First-principles data

- InP (indium phosphide), In-site Fe, charge -1, spin 2, about D2d symmetry, nucleus: P with 4 In at 2.56 to 2.57 Å, 6.42 Å from the atom with the most spin, mean of 4 alike: DD-PBE0 on HSE06 geometries N↑ − N↓ in the atom's Voronoi cell 0.010 electrons